Computed values

crystal & functional & remark & result & lab value \\
\hline
vanadium(100)/Sr4P2O(001) & r2SCAN+rVV10 with HSE06 band edges & this method failed a lab check: a barrier's change between two metals on one substrate & Schottky barrier Φn -0.123 eV; Schottky barrier Φp 2.03 eV & - \\
dinickel silicide (001)/tantalum(V) nitride (001) & r2SCAN+rVV10 with HSE06 band edges & this method failed a lab check: a barrier's change between two metals on one substrate & Schottky barrier Φn 0.372 eV; Schottky barrier Φp 1.86 eV & - \\
monolayer GaSe on Cd(0001) & r2SCAN+rVV10 with HSE06 band edges & this method failed a lab check: a barrier's change between two contacts, against spectra & Schottky barrier Φn 0.504 eV; Schottky barrier Φp 2.48 eV & - \\
Pm-3m YPd3(100) on Ama2 Sr2GeSe4(010) & r2SCAN+rVV10 with HSE06 band edges & this method failed a lab check: a barrier's change between two metals on one substrate & Schottky barrier Φn 0.775 eV; Schottky barrier Φp 1.86 eV & - \\
lanthanum monosulfide (100)/lanthanum copper oxyselenide (102) & r2SCAN+rVV10 with HSE06 band edges & this method failed a lab check: a barrier's change between two metals on one substrate & Schottky barrier Φn 0.604 eV; Schottky barrier Φp 2.02 eV & - \\
interface between silver(001) and rutile-structured silica(110) & r2SCAN+rVV10 with HSE06 band edges & - & Schottky barrier Φn 3.20 eV & Ag on SiO2 (amorphous): Schottky barrier for electrons = 4.2 eV (film, relative to Al barrier set at 3.2 eV, MOS flat-band voltage) \\
Pm-3m HoRh(100) on Fm-3m CaO(100) & r2SCAN+rVV10 with HSE06 band edges & this method failed a lab check: a barrier's change between two metals on one substrate; 4f levels left out & Schottky barrier Φn 2.19 eV; Schottky barrier Φp 3.13 eV & - \\
interface between molybdenum(110) and lanthanum oxyorthosilicate (100) & r2SCAN+rVV10 with HSE06 band edges & - & Schottky barrier Φn 2.19 eV & - \\
magnesium(0001)/Ba2ZnO3(001), coincidence cell 2 & r2SCAN+rVV10 with HSE06 band edges & this method failed a lab check: a barrier's change between two metals on one substrate & Schottky barrier Φn 0.489 eV; Schottky barrier Φp 3.98 eV & - \\
Pd3Sn(100)/rubidium fluoride (100) & r2SCAN+rVV10 with HSE06 band edges & this method failed a lab check: a barrier's change between two metals on one substrate & Schottky barrier Φn 3.40 eV; Schottky barrier Φp 4.34 eV & - \\
molybdenum(110)/cadmium cyanamide (01-12) & r2SCAN+rVV10 with HSE06 band edges & this method failed a lab check: a barrier's change between two metals on one substrate & Schottky barrier Φn 1.49 eV; Schottky barrier Φp 2.11 eV & - \\
Cu2SnTe3(010)/indium nitride (11-20) & r2SCAN+rVV10 with HSE06 band edges & this method failed a lab check: a barrier's change between two metals on one substrate & Schottky barrier Φn -0.713 eV; Schottky barrier Φp 1.40 eV & - \\
Fm-3m TiC(100) on P42/mnm GeO2(100) & r2SCAN+rVV10 with HSE06 band edges & this method failed a lab check: a barrier's change between two metals on one substrate & Schottky barrier Φn 1.09 eV; Schottky barrier Φp 2.66 eV & - \\
lead(111)/platinum disulfide (0001) & r2SCAN+rVV10 with HSE06 band edges & this method failed a lab check: a barrier's change between two metals on one substrate & Schottky barrier Φn 0.421 eV; Schottky barrier Φp 0.779 eV & - \\
TmTl(111)/silver sulfate (001) & r2SCAN+rVV10 with HSE06 band edges & this method failed a lab check: a barrier's change between two metals on one substrate; 4f levels left out & Schottky barrier Φn 1.48 eV; Schottky barrier Φp 1.68 eV & - \\
interface between niobium(110) and β-gallia-structured alumina(100) & r2SCAN+rVV10 with HSE06 band edges & - & Schottky barrier Φn 2.00 eV & - \\
interface between palladium(001) and β-gallia-structured gallium oxide (010) & r2SCAN+rVV10 with HSE06 band edges & - & Schottky barrier Φn 1.63 eV & Pd on Ga2O3 (β): Schottky barrier for electrons = 1.28 eV (single crystal, (010) face, 300 K, C-V) \\
copper(111)/CdZnTe2(100) [zincblende (110)] & r2SCAN+rVV10 with HSE06 band edges & this method failed a lab check: a barrier's change between two metals on one substrate & Schottky barrier Φn 0.595 eV; Schottky barrier Φp 0.935 eV & - \\
ZrRu(100)/magnesium ditelluride (100) & r2SCAN+rVV10 with HSE06 band edges & this method failed a lab check: a barrier's change between two metals on one substrate & Schottky barrier Φn 1.43 eV; Schottky barrier Φp 0.312 eV & - \\
tantalum digermanide (0001)/arsenic pentoxide (101) & r2SCAN+rVV10 with HSE06 band edges & this method failed a lab check: a barrier's change between two metals on one substrate & Schottky barrier Φn 0.295 eV; Schottky barrier Φp 3.49 eV & - \\
palladium(100)/titanium dioxide (112) (I4_1/amd) & r2SCAN+rVV10 with HSE06 band edges & this method failed a lab check: a barrier's change between two metals on one substrate & Schottky barrier Φn 0.465 eV; Schottky barrier Φp 3.13 eV & Pd on TiO2: Schottky barrier for electrons = 0.67 eV (initial value in air, before hydrogen exposure) \\
aluminum arsenide (001)–thallium interface & r2SCAN with HSE06 band edges & this method failed a lab check: a barrier's change between two contacts on one III–V crystal; this method failed a lab check: a barrier's change between two nitrides or other such compounds on Si or Ge & Schottky barrier Φn 1.18 eV; Schottky barrier Φp 0.813 eV & - \\
pentatungsten trisilicide (101)/Sr3P2O8(0001) & r2SCAN+rVV10 with HSE06 band edges & this method failed a lab check: a barrier's change between two metals on one substrate & Schottky barrier Φn 3.78 eV; Schottky barrier Φp 3.76 eV & - \\
iron carbide (010)/sodium arsenide (10-10) & r2SCAN+rVV10 with HSE06 band edges & this method failed a lab check: a barrier's change between two metals on one substrate & Schottky barrier Φn -0.136 eV; Schottky barrier Φp 0.852 eV & - \\
Tb on In2AsP(110) & r2SCAN with HSE06 band edges & this method failed a lab check: a barrier's change between two contacts on one III–V crystal; this method failed a lab check: a barrier's change between two nitrides or other such compounds on Si or Ge; 4f levels left out & Schottky barrier Φn -0.143 eV; Schottky barrier Φp 0.893 eV & - \\
Fm-3m TiN(100) on I41/a ZrGeO4(001) & r2SCAN+rVV10 with HSE06 band edges & this method failed a lab check: a barrier's change between two metals on one substrate & Schottky barrier Φn 0.838 eV; Schottky barrier Φp 4.98 eV & - \\
zirconium disilicide (001)/Gd3BiO3(20-1) & r2SCAN+rVV10 with HSE06 band edges & this method failed a lab check: a barrier's change between two metals on one substrate; 4f levels left out & Schottky barrier Φn 0.882 eV; Schottky barrier Φp -0.261 eV & - \\
monolayer GeSe on Ag(111) & r2SCAN+rVV10 with HSE06 band edges & this method failed a lab check: a barrier's change between two contacts, against spectra & Schottky barrier Φn 0.836 eV; Schottky barrier Φp 1.03 eV & - \\
molybdenum(100)–monolayer tungsten disulfide interface & r2SCAN+rVV10 with HSE06 band edges & this method failed a lab check: a barrier's change between two contacts, against spectra & Schottky barrier Φn 0.700 eV; Schottky barrier Φp 1.37 eV & - \\
titanium(10-11)/potassium hydride (100) & r2SCAN+rVV10 with HSE06 band edges & this method failed a lab check: a barrier's change between two metals on one substrate & Schottky barrier Φn 0.764 eV; Schottky barrier Φp 3.74 eV & - \\
monolayer SnSe2 on NiTe2 & r2SCAN+rVV10 with HSE06 band edges & this method failed a lab check: a barrier's change between two contacts, against spectra & Schottky barrier Φn 0.142 eV; Schottky barrier Φp 1.29 eV & - \\
TbMg(111)/cesium azide (110) & r2SCAN+rVV10 with HSE06 band edges & this method failed a lab check: a barrier's change between two metals on one substrate; 4f levels left out & Schottky barrier Φn 0.913 eV; Schottky barrier Φp 4.49 eV & - \\